Calculated properties

According to MACE-MPA-0+D3(BJ) (machine-learned potential), ScKO₂ [I4₁/amd] has an energy of formation of -2.67 eV/atom. According to SevenNet-l3i5 (machine-learned potential), K2PbSnO3 [C2] has an energy of formation of -1.37 eV/atom. According to r²SCAN, Ru₂Ta₄C₃N₃ [P6̄2m] (remark: doubtful: it includes the strain energy of another functional's geometry) has an energy of formation of -0.48 eV/atom. At the MACE-MPA-0 (machine-learned potential) level, an isolated sheet of ZrSn₂Te₄Se₂ shows an energy of formation of -0.46 eV/atom.